[RPBE] TiO2(B), (110) face, thickness t = 7.1 Å: electron affinity = 4.3 eV [observed: TiO2 (phase not stated): electron affinity = 4.8 eV (single crystal, (110) face, derived from measured work function minus bulk Fermi level depth, UPS and conductivity)]
[DFT (PBE)] GeSiO4 (I41md), (110) surface, 6.5 Å film: electron affinity = 5.4 eV
[revPBE] AlIn4GaTe3Se3, freestanding sheet (remark: doubtful): electron affinity = 3.6 eV
[revTPSS] orthorhombic PbSnO2 (Pmma, #51), freestanding sheet, 1 monolayer: electron affinity = 2.0 eV
[revPBE] ordered GaP0.5As0.5, (100) surface slab, approximately 8 Å in thickness, {11-20}-oriented in the parent hexagonal frame, nitrogen in place of the outermost arsenic: electron affinity = 3.9 eV
[HSE06@PBE] orthorhombic Ta2O5 (Cmmm, #65), (010) face, thickness t = 19.5 Å: electron affinity = 4.0 eV [observed: Ta2O5 (phase not stated): electron affinity = 3.3 eV]
[hybrid DFT (HSE06)] monoclinic SnGeSi (Cm, #8), (010) face, H-terminated 8.3 Å slab: electron affinity = 3.1 eV
[DFT (PBEsol)] SnGeSi4 (Cm), (010) surface, 6.0 Å film, hydrogen-capped: electron affinity = 3.4 eV